Calculated properties

Compound & Symmetry & Functional & Plasma frequency [eV] & rms band velocity at the Fermi level [×10⁵ m/s] & Interconnect figure of merit ρλ [×10⁻¹⁶ Ω m²] & Plasma frequency along the direction where it is lowest [eV] & ħω_p (max) [eV] & ρ$_{0λ}$ along the best axis [×10⁻¹⁶ Ω m²] \\
\hline
orthorhombic hafnium diarsenide (HfAs$_{2}$) & Pnma & r²SCAN & 1.55 & 4.41 & 99.8 & 1.10 & 1.81 & 66.2 \\
Hf4C2S & R-3m & r²SCAN & 2.29 & 3.47 & 36.0 & 1.05 & 2.71 & 26.1 \\
tetragonal RuNb$_{6}$Ta & I4/mmm & r²SCAN & 6.05 & 5.48 & 7.99 & 4.69 & 6.62 & 6.71 \\
monoclinic RhY$_{6}$Te$_{5}$ & C2/m & r2SCAN+rVV10 & 1.43 & 2.21 & 57.4 & 1.23 & 1.59 & 50.6 \\
tetragonal AuRhLaGe$_{2}$ & P4/nmm & r²SCAN & 4.75 & 6.19 & 13.9 & 3.79 & 5.17 & 12.0 \\
monoclinic RhNi$_{5}$Te$_{12}$ & C2/m & r2SCAN+rVV10 & 2.83 & 3.88 & 27.3 & 2.29 & 3.10 & 23.6 \\
tetragonal ZnZr$_{4}$Sc & P4/mmm & r²SCAN & 3.30 & 2.98 & 14.5 & 2.52 & 3.63 & 12.1 \\
monoclinic Co$_{4}$AsP$_{3}$ & Pm & r²SCAN & 3.64 & 4.46 & 17.6 & 3.18 & 4.24 & 13.3 \\
Ni2PtGe & P4/mmm & r²SCAN & 2.57 & 3.00 & 23.0 & 2.41 & 2.64 & 22.6 \\
SrMgIr2Si & P4/nmm & r²SCAN & 3.43 & 6.21 & 26.8 & 2.57 & 4.71 & 15.2 \\
Sr2MgCu4Sn3 & P-4m2 & r²SCAN & 4.52 & 6.32 & 16.7 & 4.20 & 4.67 & 15.7 \\
monoclinic SnSc$_{6}$Ge$_{2}$Se$_{3}$ & C2/m & r²SCAN & 2.26 & 4.62 & 48.6 & 2.02 & 2.56 & 42.0 \\